diamond cubic silicon, substitutional Se atom, charge +2, atom: Se with 4 Si at 2.51 Å, part of the defect by r2SCAN ΔSCF (remark: such values missed their lab check, which had only other elements; one k-point can split like atoms by about 0.3 eV) -> initial-state component of the Se 3d XPS chemical shift, referenced to selenium substituting for silicon in the 0 charge state 1.25 eV